L12 TiPt<sub>3</sub> (Pm-3m) by PET-MAD-S 1.6 (machine-learned potential) -> formation energy -0.9 eV per atom